Calculated properties

BaSrAg4Sn2S4Se4 in P2 by SCAN+rVV10 (remark: doubtful: it includes the strain energy of another functional's geometry) → energy of mixing from BaAg2SnS2Se2 and SrAg2SnS2Se2 in the C2 structure -1.190 meV/atom